DFT results

prereactive complex (MoOF<sub>4</sub> + Si(NH<sub>2</sub>)(OSiH<sub>3</sub>)<sub>3</sub> → MoO(NHSi(OSiH<sub>3</sub>)<sub>3</sub>)F<sub>3</sub> + HF, gas phase), singlet; second reactant: a molecular model of an amino group on oxide; surface modeled: silicon oxynitride / PW6B95-D3(BJ)//ωB97X-D3(BJ) (remark: not checked against measurements) / enthalpy at 298 K relative to the separated reactants -93.0 kJ/mol
intermediate in the gas-phase ligand-exchange reaction TiCl<sub>4</sub> + BH<sub>3</sub> → TiHCl<sub>3</sub> + BH<sub>2</sub>Cl, spin singlet, original and newly formed bonds coexisting / r2SCAN-D4//ωB97X-D3(BJ) (remark: not checked against measurements) / enthalpy at 298 K relative to the separated reactants -65.2 kJ/mol
reactant complex of the gas-phase reaction Si(OCH3)3(CH2CH2CH3) + Si(O)(OSiH3)2 → Si(OCH3)(OSiH3)2(OSi(OCH3)2(CH2CH2CH3)), singlet; second reactant: a molecular model of a silanone, which is an Si=O; surface modeled: silica / r2SCAN-D4//ωB97X-D3(BJ) (remark: not checked against measurements) / enthalpy at 298 K relative to the separated reactants -141.7 kJ/mol
product-side complex on the gas-phase pathway from HfCl<sub>4</sub> + Si(OSiH<sub>3</sub>)<sub>3</sub> to HfCl<sub>3</sub> + SiCl(OSiH<sub>3</sub>)<sub>3</sub>, doublet; second reactant: a molecular model of an E′ centre, which is a threefold Si with an unpaired electron; surface modeled: silica / ωB97M-V//ωB97X-D3(BJ) (remark: not checked against measurements; strong spin-orbit coupling is left out) / enthalpy at 298 K relative to the separated reactants -68.0 kJ/mol
reactant complex of the gas-phase ligand exchange SiH(N(CH3)2)3 + Al(CH3)3 → Si(CH3)(N(CH3)2)3 + AlH(CH3)2, multiplicity: singlet / ωB97M-V//ωB97X-D3(BJ) (remark: not checked against measurements) / enthalpy at 298 K relative to the separated reactants -83.7 kJ/mol
the reactant complex of the gas-phase reaction HfCpCl3 + SiH3OH → Hf(OSiH3)Cl3 + CpH, singlet; second reactant: a molecular model of a lone silanol, in its smallest model; surface modeled: silica / r2SCAN-D4//ωB97X-D3(BJ) (remark: not checked against measurements) / enthalpy at 298 K relative to the separated reactants -41.2 kJ/mol
association complex formed by IrF<sub>6</sub> and Si<sub>2</sub>H<sub>6</sub> in the gas phase before they exchange ligands to yield IrHF<sub>5</sub> and SiH<sub>3</sub>SiH<sub>2</sub>F, on the quartet potential energy surface / r2SCAN-D4//ωB97X-D3(BJ) (remark: not checked against measurements; strong spin-orbit coupling is left out) / enthalpy at 298 K relative to the separated reactants -18.3 kJ/mol
intermediate in the gas-phase ligand-exchange reaction RhF<sub>6</sub> + SiH<sub>2</sub>Cl<sub>2</sub> → RhClF<sub>5</sub> + SiH<sub>2</sub>ClF, quartet, whose only reacting bonds are the old Rh-F and the new Si-F, off the path / r2SCAN-D4//ωB97X-D3(BJ) (remark: not checked against measurements) / enthalpy at 298 K relative to the separated reactants -9.8 kJ/mol
product complex of the gas-phase ligand exchange RhCp(CO)2 + AlH3 → RhH(CO)2 + AlH2Cp, multiplicity: singlet / ωB97M-V//ωB97X-D3(BJ) (remark: not checked against measurements) / enthalpy at 298 K relative to the separated reactants -102.8 kJ/mol
product complex (PC) for the ligand exchange Ga(C<sub>2</sub>H<sub>5</sub>)<sub>3</sub>(g) + BH<sub>3</sub>(g) → GaH(C<sub>2</sub>H<sub>5</sub>)<sub>2</sub>(g) + BH<sub>2</sub>CH<sub>2</sub>CH<sub>3</sub>(g), multiplicity: singlet / r2SCAN-D4//ωB97X-D3(BJ) (remark: not checked against measurements) / enthalpy at 298 K relative to the separated reactants -164.9 kJ/mol
reactant complex of the gas-phase ligand exchange Ni(CH2CHCH2)Cp + Zn(C2H5)2 → Ni(C2H5)Cp + Zn(CH2CHCH2)(C2H5), multiplicity: singlet / ωB97M-V//ωB97X-D3(BJ) (remark: not checked against measurements) / enthalpy at 298 K relative to the separated reactants -23.8 kJ/mol
product complex of the gas-phase silylation Cu(iPr-amd) + Si2H6 → Cu(SiH3) + SiH3N(C(CH3)(NCH(CH3)2))(CH(CH3)2), singlet; iPr-amd: N,N'-diisopropylacetamidinate / PBE0-D3(BJ)//ωB97X-D3(BJ) (remark: not checked against measurements) / enthalpy at 298 K relative to the separated reactants -170.4 kJ/mol
intermediate in the gas-phase ligand-exchange reaction Ta(CH<sub>3</sub>)<sub>3</sub>Cl<sub>2</sub> + AlH<sub>3</sub> → TaH(CH<sub>3</sub>)<sub>2</sub>Cl<sub>2</sub> + AlH<sub>2</sub>(CH<sub>3</sub>), spin singlet, original and newly formed bonds coexisting / ωB97M-V//ωB97X-D3(BJ) (remark: not checked against measurements) / enthalpy at 298 K relative to the separated reactants -69.6 kJ/mol
intermediate in the gas-phase ligand-exchange reaction B(CH<sub>3</sub>)<sub>3</sub> + Zn(C<sub>2</sub>H<sub>5</sub>)<sub>2</sub> → B(CH<sub>2</sub>CH<sub>3</sub>)(CH<sub>3</sub>)<sub>2</sub> + Zn(C<sub>2</sub>H<sub>5</sub>)(CH<sub>3</sub>), spin singlet, original and newly formed bonds coexisting / ωB97M-V//ωB97X-D3(BJ) (remark: not checked against measurements) / enthalpy at 298 K relative to the separated reactants 1.0 kJ/mol
intermediate of the gas-phase ligand exchange Al(CH3CH(CH3)O)(CH3)2 + AlH3 → AlH(CH3CH(CH3)O)(CH3) + AlH2(CH3), spin singlet, original and newly formed bonds coexisting / PW6B95-D3(BJ)//ωB97X-D3(BJ) (remark: not checked against measurements) / enthalpy at 298 K relative to the separated reactants -112.6 kJ/mol
product complex of the gas-phase reaction Al(CH3CH(CH3)O)(CH3)2 + SiH3OH → Al(OSiH3)(CH3)2 + CH3CH(CH3)OH, singlet; second reactant: a molecular model of a lone silanol, in its smallest model; surface modeled: silica / PBE0-D3(BJ)//ωB97X-D3(BJ) (remark: not checked against measurements) / enthalpy at 298 K relative to the separated reactants -117.3 kJ/mol
the product complex of the gas-phase reaction Hf(N(CH3)2)4 + Si(NH2)4 → Hf(NHSi(NH2)3)(N(CH3)2)3 + HN(CH3)2, singlet; second reactant: a molecular model of an amino group; surface modeled: silicon nitride / ωB97M-V//ωB97X-D3(BJ) (remark: not checked against measurements) / enthalpy at 298 K relative to the separated reactants -112.1 kJ/mol
gas-phase oxidative-addition intermediate (reactants Ir(CH<sub>2</sub>CHCH<sub>2</sub>)(CO)<sub>2</sub> + H<sub>2</sub>, product IrH<sub>2</sub>(CH<sub>2</sub>CHCH<sub>2</sub>)(CO)<sub>2</sub>), spin singlet, original and newly formed bonds coexisting / PBE0-D3(BJ)//ωB97X-D3(BJ) (remark: not checked against measurements) / enthalpy at 298 K relative to the separated reactants 19.5 kJ/mol
product complex of the gas-phase ligand exchange Pt(acac)2 + AlCl3 → Pt(acac)Cl + Al(acac)Cl2, singlet; acac: acetylacetonate / PBE0-D3(BJ)//ωB97X-D3(BJ) (remark: not checked against measurements) / enthalpy at 298 K relative to the separated reactants -177.6 kJ/mol
reactant complex (RC) for TiBr<sub>4</sub> + (CH<sub>3</sub>)<sub>3</sub>CNH<sub>2</sub> → Ti((CH<sub>3</sub>)<sub>3</sub>CNH)Br<sub>3</sub> + HBr (protolysis, gas phase), multiplicity: singlet / r2SCAN-D4//ωB97X-D3(BJ) (remark: not checked against measurements) / enthalpy at 298 K relative to the separated reactants -54.7 kJ/mol
intermediate complex on the reactant side of the transition state for the gas-phase insertion CuCl + SiF<sub>2</sub> → Cu(SiClF<sub>2</sub>), multiplicity: singlet / r2SCAN-D4//ωB97X-D3(BJ) (remark: not checked against measurements) / enthalpy at 298 K relative to the separated reactants -188.7 kJ/mol
the reactant complex of the gas-phase insertion Nb(CH3)3Cl2 + SiH2 → Nb(SiH2Cl)(CH3)3Cl, singlet / PBE0-D3(BJ)//ωB97X-D3(BJ) (remark: not checked against measurements) / enthalpy at 298 K relative to the separated reactants -109.4 kJ/mol
product complex of the gas-phase ligand exchange Pt(acac)2 + SiH2Cl2 → Pt(acac)Cl + SiH2ClOC(CH3)(CHC(CH3)(O)), singlet; acac: acetylacetonate / ωB97M-V//ωB97X-D3(BJ) (remark: not checked against measurements) / enthalpy at 298 K relative to the separated reactants -33.9 kJ/mol
product complex of the gas-phase ligand exchange Ir(MeCp)(chd) + Al(CH3)3 → Ir(CH3)(chd) + Al(MeCp)(CH3)2, singlet; chd: 1,3-cyclohexadiene / r2SCAN-D4//ωB97X-D3(BJ) (remark: not checked against measurements) / enthalpy at 298 K relative to the separated reactants 2.1 kJ/mol
pre-reaction complex of the gas-phase oxidative addition Ni(PF<sub>3</sub>)<sub>3</sub> + HI → NiHI(PF<sub>3</sub>)<sub>3</sub>, multiplicity: singlet / r2SCAN-D4//ωB97X-D3(BJ) (ωB97X-V for some structures) (remark: not checked against measurements) / enthalpy at 298 K relative to the separated reactants -70.2 kJ/mol
reactant complex of the gas-phase reaction MoO2Br2 + Si(OOH)(OSiH3)3 → MoO2(OOSi(OSiH3)3)Br + HBr, singlet; second reactant: a molecular model of a hydroperoxide; surface modeled: silica / PW6B95-D3(BJ)//ωB97X-D3(BJ) (remark: not checked against measurements) / enthalpy at 298 K relative to the separated reactants -52.3 kJ/mol
product complex (PC) for the ligand exchange TaCl<sub>5</sub>(g) + Al(C<sub>2</sub>H<sub>5</sub>)<sub>3</sub>(g) → Ta(C<sub>2</sub>H<sub>5</sub>)Cl<sub>4</sub>(g) + Al(C<sub>2</sub>H<sub>5</sub>)<sub>2</sub>Cl(g), multiplicity: singlet / r2SCAN-D4//ωB97X-D3(BJ) (remark: not checked against measurements) / enthalpy at 298 K relative to the separated reactants -117.3 kJ/mol
intermediate of the gas-phase insertion Co(tmeda)Cl2 + SiH2 → Co(SiH2Cl)(tmeda)Cl, quartet, with both the old and the new bonds, off the path; tmeda: tetramethylethylenediamine / ωB97M-V//ωB97X-D3(BJ) (remark: not checked against measurements) / enthalpy at 298 K relative to the separated reactants -100.2 kJ/mol
reactant complex of the gas-phase reaction Al(CH3CH(CH3)O)(CH3)2 + SiF(OSiH3)3 → Al(CH3)2F + Si(OSiH3)3(OCH(CH3)2), singlet; second reactant: a molecular model of a fluoride; surface modeled: silica / r2SCAN-D4//ωB97X-D3(BJ) (remark: not checked against measurements) / enthalpy at 298 K relative to the separated reactants -118.6 kJ/mol
association complex formed by TaI<sub>5</sub> and AlH<sub>3</sub> in the gas phase before they exchange ligands to yield TaHI<sub>4</sub> and AlH<sub>2</sub>I, multiplicity: singlet / r2SCAN-D4//ωB97X-D3(BJ) (remark: not checked against measurements) / enthalpy at 298 K relative to the separated reactants -39.9 kJ/mol
pre-reaction complex of the gas-phase oxidative addition Co(CO)<sub>3</sub> + SiH<sub>2</sub>Cl<sub>2</sub> → CoH(SiHCl<sub>2</sub>)(CO)<sub>3</sub>, spin doublet / PW6B95-D3(BJ)//ωB97X-D3(BJ) (remark: not checked against measurements) / enthalpy at 298 K relative to the separated reactants -31.8 kJ/mol
prereaction complex for the ligand exchange IrCl3(g) + BH3(g) → IrHCl2(g) + BH2Cl(g), triplet state / PBE0-D3(BJ)//ωB97X-D3(BJ) (remark: not checked against measurements; strong spin-orbit coupling is left out) / enthalpy at 298 K relative to the separated reactants -140.4 kJ/mol